Calculated properties

optB88-vdW//rev-vdW-DF2 run on the reaction C2H5* → CH3CH* + H* on Mo(321) (remark: the same calculation in rev-vdW-DF2 missed its lab check) finished: energy barrier for the surface reaction from the adsorbed initial state = 0.91 eV